Computed values

At the DFT-HSE06 level, the point defect Nb_Si in Si (charge 0, spin 1/2, about D2d symmetry, nucleus: Si with 4 Si at 2.35 to 2.36 Å, 4.5 Å from the atom with the most spin, mean of 4 alike) (remark: the isotropic part lacks core polarization) shows an eigenvalue of A(²⁹Si) closest to zero of 0.64 MHz, a ²⁹Si hyperfine parameter A2 (principal values ordered by magnitude) of 0.73 MHz and a ²⁹Si principal hyperfine coupling constant of largest magnitude of 1.14 MHz.